| Crystal | Symmetry | Case | Method | Remark | Relative enthalpy ΔH vs. the R3c polymorph [meV atom⁻¹] |
|---|---|---|---|---|---|
| BiO3Sc | P4mm | at 5 GPa | AM05 | doubtful: it includes the strain energy of another functional's geometry | 104.5 |